DFT results

| crystal | space group | system | theory | result |
|---|---|---|---|---|
| MgTe$_6$Zn$_5$ | P3m1, #156 | -1.6% equibiaxial strain in (10-10) | r2SCAN | lowest Γ-point phonon frequency excluding acoustic modes (imaginary reported as negative) 23.04 1/cm; mean high-frequency relative permittivity 7.258; long-wavelength refractive index n$_∞$ averaged over polarisation directions 2.694 |
| GeNiPtSi | Pmm2, #25 | - | HSEsol | lowest Γ-point phonon frequency excluding acoustic modes (imaginary reported as negative) 130.4 1/cm |
| AgCuSSiTe$_3$Zn | P1, #1 | -1.6% equibiaxial strain in (001) | MACE-MPA-0 (machine-learned potential) | lowest Γ-point phonon frequency excluding acoustic modes (imaginary reported as negative) 45.42 1/cm |
| Fe$_3$Si (triiron silicide) | Fm-3m, #225 | -2.4% [001] uniaxial strain, lateral dimensions fixed | PET-OMat-S (machine-learned potential) | lowest Γ-point phonon frequency excluding acoustic modes (imaginary reported as negative) 263.2 1/cm |
| D019 Fe$_3$Ga | - | - | PBEsol | lowest Γ-point phonon frequency excluding acoustic modes (imaginary reported as negative) 139.2 1/cm |
| RbZnGaBr6 | P312 | on the lattice of RbZnInBr6 | PBEsol | lowest Γ-point phonon frequency excluding acoustic modes (imaginary reported as negative) 42.21 1/cm; mean high-frequency relative permittivity 3.398; long-wavelength refractive index n$_∞$ averaged over polarisation directions 1.843; birefringence (n$_e$ − n$_o$) -0.235 |
| Be$_3$Mg$_3$S$_5$Te | P3m1, #156 | - | PBEsol | lowest Γ-point phonon frequency excluding acoustic modes (imaginary reported as negative) 38.05 1/cm; mean high-frequency relative permittivity 5.100; long-wavelength refractive index n$_∞$ averaged over polarisation directions 2.258 |
| rhombohedral double perovskite Ba$_2$BiO$_6$Sb | - | +2% equibiaxial strain in (0001) | PBEsol | lowest Γ-point phonon frequency excluding acoustic modes (imaginary reported as negative) 66.61 1/cm; mean high-frequency relative permittivity 5.587; long-wavelength refractive index n$_∞$ averaged over polarisation directions 2.364; birefringence (n$_e$ − n$_o$) -0.092 |
| AlGa$_2$Ir$_3$ | P4/mmm, #123 | +0.75% equibiaxial strain in (001) | HSE06 | lowest Γ-point phonon frequency excluding acoustic modes (imaginary reported as negative) 71.93 1/cm |
| NiO$_6$Zn$_5$ | C2/m, #12 | under +3% shear between [100] and [010] | PBEsol | lowest Γ-point phonon frequency excluding acoustic modes (imaginary reported as negative) 132.2 1/cm |
| Cs2KLaCl6 | Fm-3m | - | PBEsol | lowest Γ-point phonon frequency excluding acoustic modes (imaginary reported as negative) -52.50 1/cm; mean high-frequency relative permittivity 2.603; long-wavelength refractive index n$_∞$ averaged over polarisation directions 1.613; birefringence (n$_e$ − n$_o$) 0.000 |
| Al$_2$GaInN$_4$ | P-42m, #111 | - | PBEsol | lowest Γ-point phonon frequency excluding acoustic modes (imaginary reported as negative) 152.9 1/cm; orientation-averaged phonon thermal conductivity at 300 K 84.71 W/m·K; κ$_L$ (⊥ c, 300 K) 91.96 W/m·K; phonon thermal conductivity along the c-axis at 300 K 70.21 W/m·K; isotopically pure lattice thermal conductivity κ$_{pure}$ at 300 K, averaged over x, y and z 86.43 W/m·K |